We ran HSE06 on the (110) face of Ti$_6$C$_5$ (C2/m, monoclinic) (thickness t = 13.1 Å) and found that its calculated E$_g$ is 0.0 eV.
We ran HSE03 on the (100) face of Mn$_2$CrCGe (I4/mcm, tetragonal) (thickness t = 10.4 Å) and found that its calculated E$_g$ is 0.0 eV.